Crystal  Space group  Case  Theory  Remark  Result  measured
SnNi3Pt4  I4/mmm  nonmagnetic calculation  r2SCAN  -  calculated bandgap 0.00 eV  -
ZnIrCa2O6  C2/m  -  r2SCAN  -  a 9.476 Å; unit cell dimension b 5.475 Å; unit cell dimension c 5.531 Å; theoretical density 6.127 g/cc; average distance from each atom to its closest neighbor 2.024 Å; conventional-cell β 125.0 °  -
Hg4S3Te  Pm  -  r2SCAN  without LO-TO splitting  highest-frequency Γ mode without LO–TO splitting 268 cm⁻¹  -
PtCo8Nb3  P3m1  12 GPa  PBEsol  -  DOS near EF (about ±0.4 eV) 1.248 states/eV per atom; spin polarization near the Fermi level -4.91 %; largest local spin magnetic moment μ_spin 0.507 μB  -
Na9AsTe3  Pm-3m  -  PBEsol  -  Hill-averaged Poisson ratio 0.244; polycrystalline longitudinal sound velocity 3.634 km s⁻¹; polycrystalline shear wave velocity 2.115 km s⁻¹; Debye temperature (elastic) 227.6 K  -
Pb4ZnSe5  R-3m  -  PBEsol  -  enthalpy of formation -0.48 eV/atom  -
ZrAg2Rb2Se4  C222  4 GPa  HSE06  -  calculated bandgap 2.52 eV  -
CuCo3W2  R-3m  -  LAK  -  calculated bandgap 0.00 eV  -
chalcopyrite-type CuPN2  -  biaxial ε∥ = +1.6%, (100) plane  PBEsol  doubtful  directionally averaged hole effective mass (harmonic mean) 1.731 mₑ  -
Ga4B3As7  R3m  -  HSE06  -  mean atomic volume 18.7 Å^3/atom  -
NiFeAs  P-62m  -  PBEsol+DMFT  not the ground state  largest persistent d-electron local moment in the paramagnet 1.359 μB; max. instantaneous d moment 2.115 μB; effective mass enhancement 3.120  -
Co4Mn3Ge  Cmcm  -  BEEF-vdW  doubtful: it includes the strain energy of another functional's geometry  enthalpy of formation -0.15 eV/atom  -
Pt6Rh2CoSc3  C2/m  -  PBEsol  -  calculated bandgap 0.00 eV  -
CdHg2ZnS4  P1  -  optB88-vdW  -  calculated bandgap 0.40 eV  -
Ag2Nb  Immm  in the unit cell of NbPt2  HISS  -  DOS near EF (about ±0.2 eV) 0.383 states/eV per atom; Fermi-surface average of vF 5.086 10⁵ m/s  -
NiFeCaSi2  C2  -  PBEsol  -  mean atomic volume 14.8 Å^3/atom  -
C2N2Te4  P21/c  -  HSE06+D3(BJ)  doubtful: it includes the strain energy of another functional's geometry  enthalpy of formation 0.56 eV/atom  -
Ta3Co2Mo4  P-3m1  on the lattice of Ta3W2Mo4  HSE06  -  magnetic moment 0.52 μB per atom  -
InCu2AgCo2  P-6m2  -  SevenNet-l3i5 (machine-learned potential)  -  c11 118.5 GPa; c12 200.0 GPa; c13 61.85 GPa; c33 242.7 GPa; c44 12.42 GPa  -
MoNb2HfC4  C2/m  uniaxial strain ∥ [001]: +0.75%  r2SCAN  -  mean atomic volume 11.3 Å^3/atom  -
CuAl2S3I  Cm  +3% uniaxial strain along [100]  AM05  -  calculated bandgap 1.54 eV  -
AlPdZrLi  P-43m  -  AM05  -  DOS near EF (about ±0.4 eV) 0.307 states/eV per atom  -
GaCd3In4Zr8  I4/mmm  -  PBEsol  -  calculated bandgap 0.00 eV  -
P (phosphorus)  R-3m  -  SG4  -  directionally averaged hole effective mass (harmonic mean) 1.599 mₑ  P (black, Cmce): hole mass = 0.26 m_e